| Formula | Symmetry | Functional | Result |
|---|---|---|---|
| C7H4N2O2Se | P21 | r2SCAN+rVV10 | effective mass of holes in the b direction 2.9 mₑ; hole effective mass along [100] 3.3 mₑ |
| rhombohedral Ba2Pd6GaB | R-3m, No. 166 | r²SCAN | mean Bader effective charge QB of Ba 1.26 e; mean Bader effective charge QB of Pd -0.47 e; mean Bader effective charge QB of Ga 0.21 e; mean Bader effective charge QB of B 0.07 e |
| K2NaOI | P4/mmm | r2SCAN+rVV10 shifted to the HSE06 gap | theoretical excess of the optical onset over the energy gap 0.05 eV; direct optical absorption onset E_onset at 10 μm⁻¹ 4.69 eV; direct absorption coefficient at 589 nm 0.00 per μm; ideal solar cell efficiency for a 0.5 μm thick absorber with direct absorption only 9.2 % |
| triclinic CsAlSi3O8 | P-1, No. 2 | r²SCAN | number of 2p electrons per oxygen atom in filled states 5.2; normalized first moment of the occupied O 2p projected density of states about the VBM -2.60 eV |